Crystal & Symmetry & System & Theory & Remark & Result \\
\hline
YSi & Cmcm & 0.2 at.% excess Y & r2SCAN + transition-state theory with r2SCAN vibrations & this method missed its lab check on diffusion in compounds; a lower path may exist & activation energy for net-transport (non-tracer) diffusion of whole formula units along the a axis at 300 °C 4.54 eV; log10 of the mass-transport (not tracer) diffusion coefficient of whole formula units in cm²/s at 100 °C along the a axis -62.4; log10 of the mass-transport (not tracer) diffusion coefficient of whole formula units in cm²/s at 300 °C along the a axis -41.0; log10 of the mass-transport (not tracer) diffusion coefficient of whole formula units in cm²/s at 400 °C along the a axis -35.1; D$_0$,a(formula unit), net transport, not tracer 0.08 cm²/s; ΔV* for diffusion of whole formula units ∥ a (net transport, not tracer) 1.40 atomic volumes \\
Al4Ca & I4/mmm & 0.2 at.% excess Al & r2SCAN + transition-state theory with r2SCAN vibrations & this method missed its lab check on diffusion in compounds; a lower path may exist & E$_a$(D$_f$.u., ⊥ c, 300 °C) for net transport of whole formula units, non-tracer 1.84 eV; log10[D$_f$.u. (cm² s⁻¹)] for net mass transport, not tracer diffusion, at 100 °C, ⊥ c -31.3; log10[D$_f$.u. (cm² s⁻¹)] for net mass transport, not tracer diffusion, at 300 °C, ⊥ c -22.0; log10[D$_f$.u. (cm² s⁻¹)] for net mass transport, not tracer diffusion, at 400 °C, ⊥ c -19.7; basal-plane Arrhenius prefactor of the formula-unit diffusivity for net mass transport, non-tracer 1e-06 cm²/s; diffusional activation volume, net transport of stoichiometric formula units rather than tracer, in-plane (basal) 0.93 atomic volumes \\
tetragonal zirconium trialuminide (Al$_3$Zr) & I4/mmm, No. 139 & 0.2 at% Al above stoichiometry, D0_23 (tI16) polymorph & r2SCAN + transition-state theory with r2SCAN vibrations & this method missed its lab check on diffusion in compounds; a lower path may exist & local Arrhenius slope −k$_B$ ∂ln D/∂(1/T) at 300 °C for net-transport, non-tracer D of whole formula units along c 4.97 eV; log10[D$_f$.u. (cm² s⁻¹)] for net mass transport, not tracer diffusion, at 100 °C, ∥ c -66.8; log10[D$_f$.u. (cm² s⁻¹)] for net mass transport, not tracer diffusion, at 300 °C, ∥ c -43.4; log10[D$_f$.u. (cm² s⁻¹)] for net mass transport, not tracer diffusion, at 400 °C, ∥ c -36.9; pre-exponential term of the formula-unit diffusion coefficient for net transport in the c direction (not a tracer diffusivity) 2 cm²/s; ΔV* of the net-transport diffusivity of whole formula units (not tracer), along c 1.63 atomic volumes \\
tetragonal diplatinum silicide (Pt$_2$Si) & I4/mmm, No. 139 & Si-rich by 0.2 at.% & RPBE + transition-state theory with r2SCAN vibrations & the same calculation in r2SCAN missed its lab check on diffusion in compounds; a lower path may exist & local Arrhenius slope −k$_B$ ∂ln D/∂(1/T) at 300 °C for net-transport, non-tracer D of whole formula units along c 1.79 eV; log10[D$_f$.u. (cm² s⁻¹)] for net mass transport, not tracer diffusion, at 100 °C, ∥ c -26.9; log10[D$_f$.u. (cm² s⁻¹)] for net mass transport, not tracer diffusion, at 300 °C, ∥ c -18.4; log10[D$_f$.u. (cm² s⁻¹)] for net mass transport, not tracer diffusion, at 400 °C, ∥ c -16.1 \\
hexagonal pentatitanium trisilicide (Ti$_5$Si$_3$) & P6$_3$/mcm, No. 193 & Ti-rich by 0.2 at.% & PBEsol + transition-state theory with r2SCAN vibrations & the same calculation in r2SCAN missed its lab check on diffusion in compounds; a lower path may exist & local Arrhenius slope −k$_B$ ∂ln D/∂(1/T) at 300 °C for net-transport, non-tracer D of whole formula units along c 3.26 eV; log10[D$_f$.u. (cm² s⁻¹)] for net mass transport, not tracer diffusion, at 100 °C, ∥ c -46.8; log10[D$_f$.u. (cm² s⁻¹)] for net mass transport, not tracer diffusion, at 300 °C, ∥ c -31.6; log10[D$_f$.u. (cm² s⁻¹)] for net mass transport, not tracer diffusion, at 400 °C, ∥ c -27.3 \\
orthorhombic Cu$_3$Al & Pmmn, No. 59 & Al content 0.2 at.% above stoichiometry, b axis longer than a & r2SCAN + transition-state theory with r2SCAN vibrations & this method missed its lab check on diffusion in compounds; leaves out a mechanism that could be faster; a lower path may exist & E$_a$ of the formula-unit net-transport diffusivity (not tracer) at 300 °C, ∥ b 1.73 eV; base-10 logarithm of the formula-unit diffusion coefficient for net, non-tracer transport along [010], in cm²/s, at 100 °C -27.0; base-10 logarithm of the formula-unit diffusion coefficient for net, non-tracer transport along [010], in cm²/s, at 300 °C -18.9; base-10 logarithm of the formula-unit diffusion coefficient for net, non-tracer transport along [010], in cm²/s, at 400 °C -16.6; pre-exponential factor of the net-transport (non-tracer) diffusion coefficient of whole formula units along the b axis 0.0002 cm²/s; diffusional activation volume, net transport of stoichiometric formula units rather than tracer, b direction 0.82 atomic volumes \\
cubic nickel disilicide (NiSi$_2$) & Fm-3m, No. 225 & Si-rich by 0.2 at.% & RPBE + transition-state theory with r2SCAN vibrations & the same calculation in r2SCAN missed its lab check on diffusion in compounds; which defect holds an off-stoichiometry is unsure; leaves out a mechanism that could be faster & activation energy for net-transport (non-tracer) diffusion of whole formula units at 300 °C 2.22 eV; log10[D$_f$.u. (cm² s⁻¹)] for net mass transport of complete formula units, not tracer diffusion, at 100 °C -30.1; log10[D$_f$.u. (cm² s⁻¹)] for net mass transport of complete formula units, not tracer diffusion, at 300 °C -19.7; log10[D$_f$.u. (cm² s⁻¹)] for net mass transport of complete formula units, not tracer diffusion, at 400 °C -16.8 \\
Al3Nb & I4/mmm & 0.2 at.% excess Nb, D022 structure & PBEsol + transition-state theory with r2SCAN vibrations & the same calculation in r2SCAN missed its lab check on diffusion in compounds; leaves out a mechanism that could be faster; a lower path may exist & local Arrhenius slope −k$_B$ ∂ln D/∂(1/T) at 300 °C for net-transport, non-tracer D of whole formula units along c 2.77 eV; log10[D$_f$.u. (cm² s⁻¹)] for net mass transport, not tracer diffusion, at 100 °C, ∥ c -40.6; log10[D$_f$.u. (cm² s⁻¹)] for net mass transport, not tracer diffusion, at 300 °C, ∥ c -27.5; log10[D$_f$.u. (cm² s⁻¹)] for net mass transport, not tracer diffusion, at 400 °C, ∥ c -23.9 \\
Mo5Si3 & I4/mcm & stoichiometric crystal & PBEsol + transition-state theory with r2SCAN vibrations & the same calculation in r2SCAN missed its lab check on diffusion in compounds; a lower path may exist & local Arrhenius slope −k$_B$ ∂ln D/∂(1/T) at 300 °C for net-transport, non-tracer D of whole formula units along c 3.21 eV; log10[D$_f$.u. (cm² s⁻¹)] for net mass transport, not tracer diffusion, at 100 °C, ∥ c -44.7; log10[D$_f$.u. (cm² s⁻¹)] for net mass transport, not tracer diffusion, at 300 °C, ∥ c -29.5; log10[D$_f$.u. (cm² s⁻¹)] for net mass transport, not tracer diffusion, at 400 °C, ∥ c -25.3 \\
monoclinic Al$_8$Mo$_3$ & C2/m, No. 12 & Al-rich by 0.2 at.%, β = 101° & PBEsol + transition-state theory with r2SCAN vibrations & the same calculation in r2SCAN missed its lab check on diffusion in compounds; a lower path may exist & activation energy for net-transport (non-tracer) diffusion of whole formula units along the a axis at 300 °C 4.53 eV; log10 of the mass-transport (not tracer) diffusion coefficient of whole formula units in cm²/s at 100 °C along the a axis -62.8; log10 of the mass-transport (not tracer) diffusion coefficient of whole formula units in cm²/s at 300 °C along the a axis -41.4; log10 of the mass-transport (not tracer) diffusion coefficient of whole formula units in cm²/s at 400 °C along the a axis -35.5 \\
orthorhombic zirconium disilicide (ZrSi$_2$) & Cmcm, No. 63 & Zr-rich by 0.2 at.% & r2SCAN + transition-state theory with r2SCAN vibrations & this method missed its lab check on diffusion in compounds; a lower path may exist & E$_a$ of the formula-unit net-transport diffusivity (not tracer) at 300 °C, ∥ b 2.50 eV; base-10 logarithm of the formula-unit diffusion coefficient for net, non-tracer transport along [010], in cm²/s, at 100 °C -41.6; base-10 logarithm of the formula-unit diffusion coefficient for net, non-tracer transport along [010], in cm²/s, at 300 °C -29.8; base-10 logarithm of the formula-unit diffusion coefficient for net, non-tracer transport along [010], in cm²/s, at 400 °C -26.6; pre-exponential factor of the net-transport (non-tracer) diffusion coefficient of whole formula units along the b axis 1e-08 cm²/s; diffusional activation volume, net transport of stoichiometric formula units rather than tracer, b direction -1.67 atomic volumes \\
orthorhombic titanium monosilicide (TiSi) & Pnma, No. 62 & ideal stoichiometry & PBEsol + transition-state theory with r2SCAN vibrations & the same calculation in r2SCAN missed its lab check on diffusion in compounds; leaves out a mechanism that could be faster; a lower path may exist & local Arrhenius slope −k$_B$ ∂ln D/∂(1/T) at 300 °C for net-transport, non-tracer D of whole formula units along c 5.86 eV; log10[D$_f$.u. (cm² s⁻¹)] for net mass transport, not tracer diffusion, at 100 °C, ∥ c -77.7; log10[D$_f$.u. (cm² s⁻¹)] for net mass transport, not tracer diffusion, at 300 °C, ∥ c -50.0; log10[D$_f$.u. (cm² s⁻¹)] for net mass transport, not tracer diffusion, at 400 °C, ∥ c -42.4 \\